Computed values

When MnNiSb (F-43m) is measured, a = 5.93 Å (half-Heusler).
Task: estimate the r2SCAN0 result for half-Heusler MnNiSb (F-43m).
Answer: cell length a 5.918 Å